With r2SCAN+rVV10, we obtain for N at the O position (site 6 of 6) in Sr2H3B5O11 in C2, monoclinic (1 in every 22 substituted) a net spin moment of the cell of 1 μB and a largest spin moment on one atom of 0.467 μB.
With MACE-MPA-0 (machine-learned potential), we obtain for ZrScSr2O6 in P21/c, monoclinic (remark: without LO-TO splitting) a top optical phonon of 673 cm-1.
Calculations on neutral antisite Sc on the Ir sublattice in Sn3NiIr2Sc3 in P31m, trigonal (relative to the pure elements, supercell of 27 atoms) with LAK (remark: doubtful: it includes the strain energy of another functional's geometry) yield a defect formation energy of 3.0 eV.
With HSE06, we obtain for a neutral Ni vacancy (6-fold site) in CeNiZn in P-62m (27-atom cell, from the pure elements) (remark: doubtful: it includes the strain energy of another functional's geometry) a defect formation energy of 1.0 eV.